First-principles data

Within r²SCAN, SrZn4Si2 [No. 65] is found to have an absorption of a small sphere in water (400 to 700 nm) of 8.6 μm²/μm³ and an absorption of a small sphere in water (700 to 1350 nm) of 5.3 μm²/μm³. Within r2SCAN+U, CaFe4(PO4)4 [No. 2] is found to have a mean Bader basin volume (Ca) of 12.4 Å³, a mean Bader basin volume (Fe) of 10.6 Å³, a mean Bader basin volume (P) of 2.8 Å³ and a mean Bader basin volume (O) of 16.7 Å³. Nb4W3Cr [No. 123] was studied in r²SCAN, where its resistivity times mean free path along worst axis equals 11.3 ×10⁻¹⁶ Ω m². BaHfOS2 [P4/mmm] was studied in r²SCAN, where its mean Bader charge (Ba) equals 1.53 e, its mean Bader charge (Hf) equals 2.46 e, its mean Bader charge (O) equals -1.34 e and its mean Bader charge (S) equals -1.32 e.